Simulation summary

When one impact of a neutral 25 eV Ar atom on clean (100) surface of silicon with buckled dimers in a p(2×2) arrangement (perpendicular incidence, nominal impact point 0.1 Å from the topmost Si, incidence axis 0.10 Å from Si in the top layer and 1.82 Å from Si 1.4 Å below that layer, Ts = 0 K) is calculated with RPBE on r2SCAN geometries (remark: not checked against measurements; one trajectory, not a mean), the E(relaxed slab) + E(departed species at rest) − E(initial slab) − E(free projectile) is 2.86 eV.